Computed values

r²SCAN+rVV10 predicts that wz-GaN:Li,Zr with 12.5% Li and 25% Zr as percentages of all cation sites (no applied stress, one SQS realization with cell contents Ga30Zr12Li6N48) (remark: this method missed its lab check) has an optical dielectric constant normal to the c-axis of 6.03 and an electronic dielectric constant along [0001] of 6.28.

r²SCAN+rVV10 predicts that the reaction C3H7Cl2Si* + H* → C3H8 + Cl2Si* at a full inhibitor layer of trichloro(propyl)silane (bound by Si(nPr)Cl3 + H* → SiC3H7Cl2* + HCl; 2.6 per nm²) on amorphous Si3N4 with 4.3×10¹⁴ cm⁻² NH2 and 4.3×10¹⁴ cm⁻² NH (slab cell with a surface area of 1.16 nm²) (remark: one patch of a glass that a learned potential made; the slab has a lower form) has a QTAIM charge of the reacting N atom at the transition state of -1.83 e, a QTAIM charge of the reacting H atom at the transition state of 0.30 e, a QTAIM charge of the reacting Si atom at the transition state of 3.01 e and a QTAIM charge of the reacting C atom at the transition state of -0.55 e.

rev-vdW-DF2 gives tetragonal pentatungsten trisilicide a phonon cutoff frequency ν_max, excluding LO–TO splitting of 451 cm-1, a zero-point energy of 0.039 eV/atom and a phonon entropy at 298 K per mole of formula units of 241.6 J/(mol K).

r2SCAN predicts that a Zn atom (bonded to 4 O at 1.96 to 2.12 Å) in amorphous InGaZnO4 cooled from the melt at 3 K/ps (defect-free, melt-quenched sample 3) (remark: such values missed their lab check; a learned potential made the glass) has an electric quadrupole interaction constant C_Q(⁶⁷Zn) of 25.7 MHz and a quadrupolar asymmetry parameter ηQ of 0.14.

r2SCAN gives the recoil ejection of SiH from the surface of H-passivated Si(111) (one H per top-layer Si) (surface-normal impulse toward the vacuum on all of SiH, linked to the slab by 3 Si–Si bonds, its Si located 1.50 Å below the uppermost atom, 1.15 nm² cell at 0 K) (remark: this method missed its lab check on differences between elements' cohesive energies) an energy to remove a neutral SiH fragment to infinity without any relaxation of 6.95 eV.

PBEsol on rescaled r²SCAN geometries gives a freestanding 1.24 nm (111) film of cubic copper (Cu) (No. 225) (slab of 6 atomic layers, ordered O adlayer (9 atoms/nm²) on the top surface, 300 K, transport along [10-1]) (remark: not checked against measurements; functionals differ widely on its moments) a ballistic Landauer conductance per unit width at μ − EF = -0.2 eV of 11.4 G₀/nm, a ballistic Landauer conductance per unit width at μ − EF = -0.1 eV of 12.0 G₀/nm, a ballistic Landauer conductance per unit width at μ − EF = +0.1 eV of 11.9 G₀/nm and a ballistic Landauer conductance per unit width at μ − EF = +0.2 eV of 13.5 G₀/nm.

PBEsol gives a step running parallel to [010] on Al-terminated (100) terraces of cubic ruthenium aluminide (RuAl) (No. 221) (unreconstructed single-layer step, vicinal (401) surface, terrace width 11.9 Å, most stable edge termination in PBEsol at mid-range chemical potentials, lowest-coordinated atom 6-fold Al, excess of 0.5 Al atoms per period relative to bulk plus terraces, for the 12-fold coordinated Ru atom (cutoff 3.09 Å)) a displacement Δz from the ideal bulk site along the outward normal of the vicinal surface of 0.09 angstrom, an average change from bulk in the lengths of bonds to neighboring atoms of -0.5 % and an occupied d-band center relative to the Fermi level of -2.50 eV.

r²SCAN on r²SCAN+rVV10 geometries gives a surface Hf atom (bonded to 6 O, and to N of the adsorbate; 1.5 Å below the adsorbate-free surface's top heavy atom) beside intact adsorbed SiMe2(NMe2)2 on hydroxyl-covered monoclinic HfO2(-111) with OH densities of 2.3 nm⁻² (terminal) and 2.3 nm⁻² (bridging) (θ = 0.76 nm⁻²) a Hf Bader charge (ground state) of 2.66 e and a Bader charge of Hf with the core hole (hole charge included) of 2.77 e.

r2SCAN predicts that diffusion of interstitial P in cubic iridium (Ir) (No. 225) (at the highest-energy saddle point for 3D diffusion, P coordinated by 4 Ir) has a minimum P-Ir distance of 2.04 angstrom, a P offset from the nearest ideal Ir position of 1.57 angstrom and a phosphorus hopping distance of 1.67 angstrom.

ωB97M-V//PBE0-D3(BJ) gives the gas-phase reaction Ag(guan) → Ag + guan (guan: N,N'-diisopropyl-2-dimethylamidoguanidinato) (remark: not checked against measurements) a BDE at 298 K of 201.3 kJ/mol, a ΔG_rxn at 298 K and 1 bar of 162 kJ/mol, a ΔG_rxn at 500 K and 1 bar of 134 kJ/mol and a ΔG_rxn at 700 K and 1 bar of 106 kJ/mol.

r2SCAN predicts that AuCu3-type Ga3Lu (remark: not checked against measurements) has a (ħω_p)² of 56.6 eV².

transition-state theory on HSE06-D3(BJ)//r²SCAN+rVV10 gives the reaction [C5H13O2Si]* + Ru(tmm)(CO)3 → [C5H13O2Si]Ru(tmm)(CO)2* + CO (Ru(tmm)(CO)3 = tricarbonyl(trimethylenemethane)ruthenium) at a full inhibitor layer of trimethoxy(propyl)silane (bound by Si(nPr)(OMe)3 + H* → SiC5H13O2* + CH4O; 2.0 per nm²), less one molecule per cell, on a-TiO2 (4.1 OH/nm²) (in-plane cell area 1.46 nm², pressure of the gas 10 Pa) (remark: not checked against measurements; one patch of a glass that a learned potential made; with estimated vibrations) a log10 of the net rate per site in s⁻¹ at 150 °C, ignoring competing reactions of -17.2, a log10 of the net rate per site in s⁻¹ at 250 °C, ignoring competing reactions of -14.2 and a log10 of the net rate per site in s⁻¹ at 350 °C, ignoring competing reactions of -12.1.